Simulation summary

## Ga3Al4PAs6 (Cm)
GFN1-xTB (tight binding) results
V/N: 22.5 Å³ per atom

## layered perovskite SRO214
GGA-PBE results
net spin moment: 0.04 μB/atom

## MnCdTe₂ (R3m), under an applied pressure of 0.5 GPa
GGA-PBEsol results
remark: not the ground state
net spin moment: 1.25 μB/atom

## In2TaVO8 (Amm2), +1.2% uniaxial strain along [010]
GGA-PBEsol results
distance from tantalum to the furthest atom in its first coordination sphere: 1.901 Å
avg. transverse strain εT: -0.572 %

## PtNi₃ (P2/m), under an applied pressure of 8 GPa
GGA-PBEsol results
net spin moment: 0.49 μB/atom
lab value: Ni0.75Pt0.25 (alloy) at ambient pressure: saturation moment per atom = 0.44 μB

## GeSb₂S₄ (I4̄m2)
MACE-MPA-0 (machine-learned potential) results
V/N: 23.4 Å³ per atom

## YGa3Al2N6 (Cm)
PET-OMAD-S (machine-learned potential) results
remark: without LO-TO splitting
top zone-centre optical mode: 744 cm^-1

## InGa₂PAs₂ (P3m1), ε_[112̄0] = +2%, uniaxial
GGA-PBE results
V/N: 24.9 Å³ per atom